Calculated properties

r2SCAN gives SrAg$_6$Si$_2$ [P4/mmm] a modulus of elasticity in shear of 32.9 GPa, a Young's modulus of 87.4 GPa, a Poisson coefficient of 0.33, a ρ$_{calc}$ of 7.69 g/cm^3, a B of 85.7 GPa and a universal anisotropic index of 1.2.
r2SCAN gives CaAu$_3$AlSn [C2/c] a bare intraband plasma frequency ħω_p of 3.98 eV, a lowest unscreened intraband plasma energy over electric-field directions of 3.02 eV, a lowest plasmon excitation energy of 10.63 eV, a quasi-static Q$_{LSPR}$ (−ε$_1$/ε$_2$) at 633 nm of 0.72, an absorptance averaged over the solar spectrum in the opaque limit of 30 % and a visible light transmission (VLT) through a 10 nm film of 23 %.
r2SCAN+U gives TlAgNpCl$_6$ [P-31c] a mean Bader atomic volume of thallium of 33.8 Å³, a mean Bader atomic volume of silver of 19.7 Å³, a mean Bader atomic volume of neptunium of 18.4 Å³ and a mean Bader atomic volume of chlorine of 33.4 Å³.
r2SCAN gives MoZn$_2$Al [P4/mmm] a net magnetic moment μ of 0.1 μB/atom.
r2SCAN+U+rVV10 gives Cs$_2$TiBr$_4$ [I4/mmm] a Ti quadrupolar coupling constant C$_Q$ (absolute value) of 22.9 MHz and a highest ν$_{NQR}$(Ti) of 4.66 MHz.
r2SCAN predicts that Sc$_3$Ti$_4$ [P6$_3$/m] has a main component V$_{zz}$ of the EFG tensor at Sc of 3.54 ×10²¹ V/m², a scandium electric field gradient (EFG) asymmetry parameter of 0.18, a Sc quadrupolar coupling constant C$_Q$ (absolute value) of 18.9 MHz and a highest ν$_{NQR}$(Sc) of 4.03 MHz.
r2SCAN gives AcPO$_4$ [P2$_1$/c] an E(VB) − E(VB−1) of 0.00 eV.
r2SCAN predicts that Ti4NiZn5 [P4/mmm] has an imaginary part of the dielectric constant due to interband transitions at 3 eV of 15 and an imaginary part of the dielectric constant due to interband transitions at 5 eV of 6.0.
HSE06 gives KCaP$_3$O$_9$ [Pnma] a calculated E$_{gap}$ of 7.2 eV.
r2SCAN predicts that orthorhombic bismuth titanate [Aea2] has a calculated direct-gap volume deformation potential a$_V$ of 0.41 eV and a B of 82.7 GPa.
HSE06 predicts that Pb2SnCl6 [P42/mnm] has a calculated E$_{gap}$ of 3.3 eV.
r2SCAN predicts that GdNi$_5$ [P6/mmm] has a modulus of elasticity in shear of 76.4 GPa, a Young's modulus of 198 GPa, a Poisson coefficient of 0.30, a ρ$_{calc}$ of 9.34 g/cm^3, a B of 162 GPa and a universal anisotropic index of 0.12. As measured, it has a density of 9.07 g/cm³ (CaCu5 type, X-ray density from lattice constants).